We ran SOGGA11 on cubic WSe₃ [Pm3̄m, No. 221] (remark: doubtful) and found that its lowest optical-branch frequency at the BZ center (negative for an imaginary mode) is -36.31 cm^-1. We ran HSE06 hybrid DFT on tetragonal NbK₂RbO₄ [I4̄2m, No. 121] and found that its calculated band gap is 5.16 eV.